Simulation summary

Compound, Symmetry, System, Method, Remark, Heat of formation [eV atom⁻¹], measured
HgSnSTe, R3m, -, SevenNet-l3i5 (machine-learned potential), -, -0.19, -
Pd2NiSn, P4/mmm, -, HSE06 hybrid DFT, -, -0.47, -
Mg3GaSn4, Pmmm, -, DFT-LDA, doubtful: it includes the strain energy of another functional's geometry, -0.12, -
Fe7Pb, I4/mmm, -, DFT (PBEsol), -, 0.20, -
Lu2PN2, I4/mmm, -, HSE06 hybrid DFT, -, -0.56, -
Sr2YInTe4, P2/m, -, mBEEF, -, -1.46, -
PbS, I4/mmm, -, rev-vdW-DF2, -, -0.58, PbS (Fm-3m): formation enthalpy -100.4 kJ/mol (298 K)
AgBGeS4, I-4, -, RPA@r2SCAN, doubtful: it includes the strain energy of another functional's geometry, -0.47, -
LaRhH6, R-3m, -, HSE06 hybrid DFT, -, -0.58, -
SnZnHf2O6, R3, -, r2SCAN+rVV10, -, -2.82, -
CsLuCdSe3, Cmcm, -, DFT (PBEsol), -, -1.31, -
Nb4C3P, R-3m, -, DFT (PBEsol), -, -0.67, -
BaSrPt2Sn6, Amm2, -, r2SCAN+SOC, -, -0.68, -
SrSiF6, R-3, -, HSE06 hybrid DFT, -, -3.67, -
Zr7TiSi8, Cm, -, PET-OMAD-S (machine-learned potential), -, -1.00, -
MnPt, Amm2, -, DFT (PBEsol), not the ground state, -0.11, -
Cu2GeTe3, Imm2, -, DFT (PBEsol), -, -0.06, "Cu2GeTe3 (phase not stated): formation enthalpy -92 kJ/mol, or -0.159 eV/atom (298 K, EMF)"
Mo3Se2Te4, P-6m2, -, r2SCAN meta-GGA, doubtful: it includes the strain energy of another functional's geometry, -0.41, -
Sc2NbAs3, I4/mmm, -, PET-OMat-S (machine-learned potential), -, -0.98, -
TiTaWCo, F-43m, -, DFT-LDA, -, -0.18, -
FeGe2, P4/mmm, moments aligned ferromagnetically, r2SCAN meta-GGA, doubtful, 0.14, -
Nb2Co4Pt3, P-3m1, -, BEEF-vdW, doubtful: it includes the strain energy of another functional's geometry, -0.15, -
CrVO4-type AlPO4, -, -, r2SCAN meta-GGA, doubtful: two programs disagree under PBEsol, -2.87, "AlPO4 (phase not stated): formation enthalpy -1733.8 kJ/mol (single crystal, 298 K)"
BePbSn2As4, I-4, -, r2SCAN meta-GGA, -, -0.02, -